Computed values

According to HSE06 ΔSCF on r²SCAN+rVV10 geometries, a Cl atom (bonded to Si, and to Si of the surface) of intact adsorbed SiCl4 on adsorbate-free β-Si<sub>3</sub>N<sub>4</sub>(10-10) (θ = 0.76 nm⁻²) (remark: its lab check passed, but had no case like this; at best metastable, as a reacted form is lower) has a core-level Cl 2p3/2 binding energy (from the vacuum level of the adsorbate-free surface, calibrated to one measured line) of 207.34 eV. At the TASK on r²SCAN geometries level, MgZnO<sub>2</sub> in space group Pmc2₁ with 3.12% Zr substitution on the Mg sublattice, 6.6×10²⁰ cm⁻³ (ordered alloy, neutral dopants in a periodic supercell, undoped r2SCAN lattice parameters, without SOC) (remark: the same calculation in HSE06 missed its lab check) shows a calculated change in the band gap (undoped host with as many electrons in jellium) of -0.094 eV, a rise of the absorption edge (undoped host with as many electrons in jellium) of 0.950 eV, an optical effective mass (undoped host with as many electrons in jellium) of 0.511 m_e and a unscreened plasma energy (undoped host with as many electrons in jellium) of 1.89 eV. According to ωB97X-D3(BJ), the gas-phase ligand-exchange TS for TiI4 + In(CH3)3 → Ti(CH3)I3 + In(CH3)2I (singlet path) has a Ti-I distance (breaking bond) of 2.56 Å, a Ti-I Mayer bond order (breaking bond) of 1.10, a In-C distance (breaking bond) of 2.19 Å, a In-C Mayer bond order (breaking bond) of 0.90, a Ti-C distance (forming bond) of 3.09 Å and a Ti-C Mayer bond order (forming bond) of 0.14. At the DD-PBE0 on HSE06 geometries level, a defect pair of a substitutional Si impurity at the Zr site and a substitutional Mg impurity at the Zr site (Si<sub>Zr</sub>–Mg<sub>Zr</sub>) in monoclinic ZrO<sub>2</sub> [P2<sub>1</sub>/c, No. 14] (charge -1, spin 1/2, about C1 symmetry, nucleus: O with 3 Zr at 2.06 to 2.18 Å, 2.51 Å from the atom with the most spin) (remark: this charge is never the stable one; the sign means little, as η is near 1) shows a quadrupole coupling eQVzz/h of ¹⁷O of -1.06 MHz. According to r²SCAN+rVV10, a parallel bilayer of CdI2-type ZnCl2 on GaS in AbbA AbC stacking (sites lettered from the bottom, anions in capitals, strained to a common lattice) (remark: not checked against measurements) has an energy relative to AbbA BcA stacking of 53.53 meV per unit cell, an interlayer spacing between the facing atomic planes of 3.733 Å and an electrostatic potential step (vacuum above minus below) of 26.0 mV. According to optB88-vdW//rev-vdW-DF2, SiHI<sub>2</sub>* on iPr-amd-precovered Si-terminated CoSi<sub>2</sub>(111) (1.3 iPr-amd per nm²) (1.49 nm² cell, iPr-amd: N,N'-diisopropylacetamidinate) (remark: the same calculation in rev-vdW-DF2 missed its lab check on clean surfaces; an adsorbed state may be short-lived; the clean surface's cell may differ in width) has a change in adsorption energy from the clean surface (positive if weaker) of 0.12 eV. At the RPBE on rescaled rev-vdW-DF2 geometries level, Mg substituting for one Ni atom 5.2 Å beneath the (100) surface of ferromagnetic Ni (remark: the same calculation in rev-vdW-DF2 missed its lab check on pure metals) shows a substitution energy (Mg taken from solid Mg, Ni returned to ferromagnetic solid Ni) of -0.14 eV. According to r²SCAN+rVV10, zinc cluster (n = 5) on a bare InP(110) substrate (most stable structure located, not reacted with the substrate) (remark: this method missed its lab check; the flat form isn't level) has an energy per atom relative to the bulk metal of 0.53 eV, a binding energy per atom against free atoms (positive if bound) of 1.15 eV and an energy to split into adsorbed clusters of 3 and 2 atoms of 0.18 eV. According to r²SCAN+rVV10, the Ir(111)/Pca2_1-Hf<sub>0.5</sub>Zr<sub>0.5</sub>O<sub>2</sub>(111)/Ir(111) junction in short circuit (6 cation planes thick, ordered alloy, fcc Ir strained to fit the film, abrupt single-domain model, polarization counted from cubic fluorite, polarized from bottom to top, with one O vacancy just under cation plane 3 from the bottom (by its place in the cubic fluorite), on a site that is threefold in the bulk, one per 45 Å², neutral cell) (remark: not checked against measurements; includes a local reversal of the film's polarization) has a vacancy formation energy (relative to O2 at 0 K, uncorrected) of 5.96 eV. At the BEEF-vdW on rescaled rev-vdW-DF2 geometries level, substitutional Ir on one Si site 4.4 Å below the Si-terminated (112) surface of tetragonal WSi<sub>2</sub> (remark: the same calculation in rev-vdW-DF2 missed its lab check on pure metals) shows a substitution energy (Ir taken from solid Ir, Si returned to solid Si) of 2.30 eV. At the DFT (PBEsol) level, diffusion of the pair of substitutional W and a vacancy on Cu sites along the (211) twin boundary in θ-CuAl2 (remark: not checked against measurements; the defect's lowest form includes an antisite, and might come apart) shows a segregation energy from the same defect in bulk CuAl2 (negative if bound) of -1.18 eV. According to PBEsol ΔSCF on r²SCAN geometries, a defect pair of interstitial H and an Al vacancy (H<sub>i</sub>–V<sub>Al</sub>) in zinc-blende AlAs (charge -2, atom: As with 3 Al at 2.40 to 2.41 Å, 2.3 Å from the defect) (remark: such values missed their lab check; one k-point can split like atoms by about 0.3 eV) has a core-level As 3d binding-energy shift (relative to the perfect crystal) of -1.33 eV. At the r²SCAN on r²SCAN+rVV10 geometries level, reacted NF3 (split into NO (with O from the slab, on O) and 3 × F (on Hf)) on hydroxylated monoclinic HfO<sub>2</sub>(001) surface (7.6 bridging OH/nm²) (θ = 0.95 nm⁻²) (remark: other products may be lower) shows a shift of the vacuum level by the adsorbate (relative to the adsorbate-free surface) of 0.05 eV. According to ωB97M-V/SMD//B3LYP-D4, the aqueous cleavage of the Ge-O bond of GeF3-OSi(OH)3 (a cluster model of a silicate of Ge) by HF with H3O⁺ (3 further explicit waters, etchant at 1 mol/L, its parts already together, a second alternative to the lowest path found, associative path) (remark: this method missed its lab check; rough, as a constrained structure stands in for a saddle) has a Gibbs energy barrier at 25 °C (largest rise from the reactants or any minimum reached first) of 40.1 kJ/mol. At the PW6B95-D3(BJ)//ωB97X-D3(BJ) level, the ligand redistribution MoO<sub>2</sub>F<sub>2</sub>(g) + SiH(CH<sub>3</sub>)<sub>3</sub>(g) → MoH(O)<sub>2</sub>F(g) + SiF(CH<sub>3</sub>)<sub>3</sub>(g) (remark: not checked against measurements) shows an activation enthalpy at 298 K (from separated reactants, singlet path) of 37.7 kJ/mol. At the ωB97M-V/SMD//B3LYP-D4 level, the aqueous cleavage of the Si-As bond of SiH2(OH)-AsH2 (a cluster model of arsenic-doped silicon) by water (helped by NH3) (associative pathway, 3 additional explicit waters, etchant concentration 1 mol/L) (remark: this method missed its lab check) shows an electronic energy of the product complex relative to the separated reactants of -101.0 kJ/mol. At the r2SCAN meta-GGA level, heavily tantalum-doped β-Ga<sub>2</sub>O<sub>3</sub> (C2/m) with dopants occupying 4.17% of the gallium sites (1.6×10²¹ atoms/cm³) (uncharged dopants in a regular array, each next to 6 oxygen atoms, r2SCAN lattice as before doping, mirror-only site symmetry, SOC ignored) (remark: not checked against measurements) shows a calculated band gap of the undoped host of 2.964 eV. According to PBEsol on HSE06 geometries, a defect pair of a substitutional Zr impurity at the Si site and a substitutional As impurity at the Si site (Zr<sub>Si</sub>–As<sub>Si</sub>) in quartz (SiO<sub>2</sub>) [P3<sub>2</sub>21, No. 154] (charge 0, spin 1/2, about C1 symmetry, nucleus: O with 1 Si at 1.63 Å and 1 As at 1.79 Å, 1.79 Å from the atom with the most spin) (remark: this charge is never the stable one) has an isotropic ¹⁷O hyperfine coupling a of -121 MHz, an axial ¹⁷O hyperfine coupling b (A∥ = a + 2b) of -30.1 MHz, a quadrupole coupling eQVzz/h of ¹⁷O of -6.06 MHz and a net spin on the atom (in its Voronoi cell) of 0.183 electrons. According to RPBE ΔSCF on r²SCAN+rVV10 geometries, a Si atom (bonded to 2 H and 2 N) of intact adsorbed SiH2(NHtBu)2 on uncovered (0001) face of ruthenium (θ = 0.63 nm⁻²) (remark: its lab check passed, but had no case like this; at best metastable, as a reacted form is lower) has a core-level Si 2p3/2 binding energy (from the Fermi level, calibrated to one measured line) of 100.93 eV. According to HSE06 hybrid DFT, tetragonal (P42/nmc) HfO2 with S on 3.12% of the anion sites (stress-free, Hf32O62S2 cell) (remark: the same calculation in r2SCAN+rVV10 missed its lab check; the tetragonal cell is distorted, and is tetragonal only on average) has a mean static permittivity (at fixed strain) of 30.4, a lowest principal static permittivity (at fixed strain) of 23.0, a middle principal static permittivity (at fixed strain) of 29.4 and a highest principal static permittivity (at fixed strain) of 38.9. At the G0W0 from r²SCAN + r²SCAN relaxation energies level, Ir on In's site in InAlP2 [P-4m2] (remark: spin-orbit coupling matters here, and is left out; less sure for a partly filled d or f shell; a charge may not be stable; not converged with the cell's size; not checked against measurements) shows a transition level above valence band (+2/+1) of 0.29 eV. At the LAK on r²SCAN geometries level, a hydroxyl's H at interstitial H (charge +1) in amorphous In-Ga-Zn oxide (In:Ga:Zn = 10:1:1) (remark: such values missed their lab check, which had only other elements; a learned potential made the glass; some sites aren't minima in HSE06; some sites include a lasting rearrangement of the glass) shows a size of the quadrupole coupling C_Q of ²H (mean over 28 sites) of 0.236 MHz, a size of the quadrupole coupling C_Q of ²H (lowest of 28 sites) of 0.107 MHz, a size of the quadrupole coupling C_Q of ²H (highest of 28 sites) of 0.301 MHz, a scatter (1σ) of the size of the quadrupole coupling C_Q of ²H (over 28 sites) of 0.052 MHz, a size of the quadrupole coupling C_Q of ²H (mean over the 6 sites where its O is bonded to 2 In) of 0.264 MHz and a size of the quadrupole coupling C_Q of ²H (mean over the 7 sites where its O is bonded to 2 In and 1 Zn) of 0.233 MHz. At the r²SCAN+rVV10 level, zb-AlN:Be,Ge with Be on 16.7% and Ge on 16.7% of cation sites (relaxed lattice parameters and positions (zero stress), one Al<sub>32</sub>Be<sub>8</sub>Ge<sub>8</sub>N<sub>48</sub> SQS, no configurational averaging) (remark: the same calculation in HSE06 missed its lab check) shows a calculated band gap (counting any defect levels) of 3.39 eV. At the r²SCAN ΔSCF level, a defect pair of a substitutional Ti impurity at the Hf site and a substitutional Ga impurity at the Hf site (Ti<sub>Hf</sub>–Ga<sub>Hf</sub>) in ordered Hf<sub>0.5</sub>Zr<sub>0.5</sub>O<sub>2</sub> [Pc, No. 7] (polar orthorhombic phase, Hf and Zr in alternate (001) planes, charge -1, atom: Ti with 7 O at 1.80 to 2.46 Å, part of the defect) (remark: such values missed their lab check, which had only other elements) shows a core-level Ti 2p binding-energy shift (relative to Ti on Hf's site at charge 0) of -0.37 eV, an initial-state part of the Ti 2p shift (relative to Ti on Hf's site at charge 0) of -0.48 eV and a final-state (screening) part of the Ti 2p shift (relative to Ti on Hf's site at charge 0) of 0.11 eV.